First-principles data

compound	symmetry	system	theory	remark	step dipole moment per period (positive if it lowers the work function) [D]
Cu	Fm-3m	ledge along [1-12] on the (110)-oriented surface, unreconstructed, one layer high, from the vicinal (13 11 -1) surface with terraces 12.4 Å wide	GGA-PBEsol	rough, as it depends on the slab's thickness; such dipoles came out smaller than the few measured ones	0.028
W	Im-3m	step along [1-10] on the (110) surface, unreconstructed, one layer high, from the vicinal (5 5 -2) surface with terraces 7.9 Å wide	LDA on rescaled PBEsol geometries	such dipoles came out smaller than the few measured ones	0.423
Ir	Fm-3m	ledge along [011] on the (100)-oriented surface, unreconstructed, one layer high, from the vicinal (11 -1 1) surface with terraces 14.9 Å wide	GGA-PBEsol	such dipoles came out smaller than the few measured ones	0.127
Al3Sc	-	open ledge with line direction [11-2] on the (111)-oriented surface, L12 structure, unreconstructed, one layer high, from the vicinal (243) surface with terraces 8.6 Å wide, second lowest-energy edge termination in PBEsol at midway chemical potentials, whose least coordinated atom is Al with 6 neighbours, with 0.33 fewer Sc atoms per period than the crystal and its terraces would have	RPBE on rescaled PBEsol geometries	such dipoles came out smaller than the few measured ones	-0.038
CoSi2	-	close-packed B-type step (triangular microfacet) on the (111) surface, fluorite structure, unreconstructed, terrace ending in a whole Si-Co-Si layer, one layer high, from the vicinal (553) surface with terraces 14.1 Å wide, lowest-energy edge termination in PBEsol at midway chemical potentials, whose least coordinated atom is Co with 6 neighbours, stoichiometric	GGA-PBEsol	rough, as it depends on the slab's thickness; such dipoles came out smaller than the few measured ones	0.135
RuAl	Pm-3m	step running parallel to [011] on Al-terminated (100) terraces, unreconstructed, one layer high, from the vicinal (6 -1 1) surface with terraces 12.6 Å wide, lowest-energy edge termination in PBEsol at midway chemical potentials, whose least coordinated atom is Al with 6 neighbours, stoichiometric	GGA-PBEsol	such dipoles came out smaller than the few measured ones	-0.717
TiN	Fm-3m	B step (close-packed, with a triangular microfacet) on the N-ended (111) surface, unreconstructed, one layer high, from the vicinal (553) surface with terraces 11.2 Å wide, second lowest-energy edge termination in PBEsol at midway chemical potentials, whose least coordinated atom is N with 2 neighbours, with 0.33 more N atoms per period than the crystal and its terraces would have	r2SCAN+rVV10 on rescaled PBEsol geometries	run without spin, though a magnetic state lies lower; such dipoles came out smaller than the few measured ones	-0.152
NiAl	Pm-3m	ledge along [1-11] on the (110)-oriented surface, unreconstructed, one layer high, from the vicinal (5 4 -1) surface with terraces 10.5 Å wide	r2SCAN+rVV10 on rescaled PBEsol geometries	such dipoles came out smaller than the few measured ones	0.264
Ru	P63/mmc	densely packed steps that alternate between A and B on the (0001) facet, unreconstructed, one layer high, from the vicinal (01-16) surface with terraces 7.0 Å wide, mean of two alternating steps	LDA on rescaled PBEsol geometries	such dipoles came out smaller than the few measured ones	0.196
Mo	Im-3m	step along the [01-1] direction, of the type produced by an offcut toward (111), on the (211)-oriented surface, unreconstructed, one layer high, from the vicinal (855) surface with terraces 11.7 Å wide	r2SCAN+rVV10 on rescaled PBEsol geometries	rough, as it depends on the slab's thickness; such dipoles came out smaller than the few measured ones	0.113
Rh	Fm-3m	ledge along [010] on the (100)-oriented surface, unreconstructed, one layer high, from the vicinal (701) surface with terraces 13.2 Å wide	RPBE on rescaled PBEsol geometries	such dipoles came out smaller than the few measured ones	0.223
Al	Fm-3m	ledge along [011] on the (100)-oriented surface, unreconstructed, one layer high, from the vicinal (5 -1 1) surface with terraces 7.1 Å wide	RPBE on rescaled PBEsol geometries	such dipoles came out smaller than the few measured ones	0.035
NiSi2	-	close-packed B-type step (triangular microfacet) on the (111) surface, fluorite structure, unreconstructed, terrace ending in a whole Si-Ni-Si layer, one layer high, from the vicinal (221) surface with terraces 11.0 Å wide, lowest-energy edge termination in PBEsol at midway chemical potentials, whose least coordinated atom is Ni with 6 neighbours, stoichiometric	GGA-PBEsol	such dipoles came out smaller than the few measured ones	-0.152
Co	P63/mmc	densely packed steps that alternate between A and B on the (0001) facet, unreconstructed, one layer high, from the vicinal (01-18) surface with terraces 8.5 Å wide, mean of two alternating steps	r2SCAN+rVV10 on rescaled PBEsol geometries	such dipoles came out smaller than the few measured ones	0.210
MoSi2	-	step along [1-10] on the (110) surface, C11b structure, unreconstructed, one layer high, from the vicinal (2 2 -1) surface with terraces 15.6 Å wide, third lowest-energy edge termination in PBEsol at midway chemical potentials, whose least coordinated atom is Mo with 5 neighbours, with 1 fewer Si atom per period than the crystal and its terraces would have	r2SCAN+rVV10 on rescaled PBEsol geometries	run without spin, though a magnetic state lies lower; such dipoles came out smaller than the few measured ones	0.542
Ag	Fm-3m	A step (close-packed, with a square microfacet) on the (111) surface, unreconstructed, one layer high, from the vicinal (557) surface with terraces 14.1 Å wide	r2SCAN+rVV10 on rescaled PBEsol geometries	such dipoles came out smaller than the few measured ones	0.100